Simulation summary

r2SCAN predicts that PuGa2 (space group P6/mmm) has a gallium electric field gradient (Vzz) of 0.40 ×10²¹ V/m², an EFG asymmetry parameter η at the Ga site of 0.00, a Ga quadrupolar coupling magnitude of 1.67 MHz and a frequency of the uppermost Ga NQR line of 0.835 MHz.